Calculated properties

[DFT-LDA] CdHgZnS3 (Imm2), +4.5% shear strain between [001] and [100]: reciprocal of the direction-averaged inverse hole effective mass = 0.192 m_0, E_strained − E_unstrained = 4.471 meV per atom, shearing stress (τ) = 1.425 GPa
[PBE+D3(BJ)] Al5P3As2 (R3m), +4.5% biaxial strain in the (0001) plane, other dimensions held: reciprocal of the direction-averaged inverse hole effective mass = 0.280 m_0
[DFT (PBE)] C15 ZrFe₂ (Fd3̄m), -0.75% axial strain in the [110] direction: density of electronic states g(E) within roughly 0.2 eV on either side of the Fermi level = 0.697 states/eV per atom, spin polarization around the Fermi energy = -13.41 %, largest single-site spin moment (m_max) = 1.904 μ_B; vs observed: unstrained ZrFe2 (MgCu2 type, Fd-3m): ordered moment = 1.56 μB (for Fe)
[PET-OMAD-S (machine-learned potential)] In3Al3P4As2 (Cm): E_form = -0.34 eV per atom
[MACE-MPA-0 (machine-learned potential)] rhombohedral bismuth iron aluminum oxide Bi₂FeAlO₆ (R3): bulk modulus = 105 GPa
[HSEsol] tetragonal ordered Hf₀.₇₅Ti₀.₂₅O₂ (P4/mmm), fixed Hf₃ZrO₈ cell: calculated bandgap energy = 2.65 eV
[DFT (PBEsol)] trigonal HfZrSiO₆ (P3m1): calculated bandgap energy = 2.39 eV
[DFT (PBE)] Ge2SeS (P4/mmm): modulus of rigidity (Hill average) = 47.56 GPa, polycrystalline Young's modulus (Hill) = 113.2 GPa, C11 = 121.2 GPa, C12 = 52.70 GPa, C13 = 9.04 GPa, C33 = 164.7 GPa